Compound & Space group & Theory & Result \\
\hline
Y2Cu4ZnSi3 & P-4m2 & r²SCAN & second-order elastic constant C11 219 GPa; second-order elastic constant C12 45.1 GPa; second-order elastic constant C13 93.5 GPa; second-order elastic constant C33 178 GPa; second-order elastic constant C44 75.7 GPa; second-order elastic constant C66 60.3 GPa \\
Lu4Zr3O12 & P-1, triclinic & r²SCAN & second-order elastic constant C45 -3.7 GPa; second-order elastic constant C46 1.7 GPa; second-order elastic constant C56 5.3 GPa \\
KTl5Br6 & C2/m, monoclinic & r2SCAN+rVV10 & second-order elastic constant C46 9.6 GPa \\
C10H10Br4MnN2 & C2/c, monoclinic & r2SCAN+rVV10 & second-order elastic constant C11 37.3 GPa; second-order elastic constant C12 14.1 GPa; second-order elastic constant C13 28.8 GPa; second-order elastic constant C22 50.7 GPa; second-order elastic constant C23 13.2 GPa; second-order elastic constant C33 43.0 GPa \\
Sc4Au2O & I4/mmm & r²SCAN & second-order elastic constant C11 135 GPa; second-order elastic constant C12 114 GPa; second-order elastic constant C13 83.9 GPa; second-order elastic constant C33 160 GPa; second-order elastic constant C44 12.8 GPa; second-order elastic constant C66 68.6 GPa \\
Sc4O & Cmce, orthorhombic & r²SCAN & second-order elastic constant C11 143 GPa; second-order elastic constant C12 46.9 GPa; second-order elastic constant C13 57.5 GPa; second-order elastic constant C22 149 GPa; second-order elastic constant C23 35.5 GPa; second-order elastic constant C33 149 GPa \\
Mg4In3Sn2 & P-1, triclinic & r²SCAN & second-order elastic constant C24 -7.2 GPa; second-order elastic constant C25 0.2 GPa; second-order elastic constant C26 -0.3 GPa; second-order elastic constant C34 1.6 GPa; second-order elastic constant C35 0.2 GPa; second-order elastic constant C36 1.1 GPa \\
MnFeSi2O6 & C2/c, monoclinic & r2SCAN+U & second-order elastic constant C44 64.6 GPa; second-order elastic constant C55 34.3 GPa; second-order elastic constant C66 54.7 GPa; second-order elastic constant C15 27.0 GPa; second-order elastic constant C25 24.2 GPa; second-order elastic constant C35 39.1 GPa \\